Simulation summary

[WC] rock-salt PbSe [Fm3̄m, No. 225], (0 0 1)-oriented surface, film thickness 18.5 Å: ionization energy = 4.44 eV